monoclinic Bi3Tl2Pt4I3 in Cm, 2D sheet, layer number N = 1 by r2SCAN+D3(BJ) (remark: doubtful) -> ionization potential (IP) 4.99 eV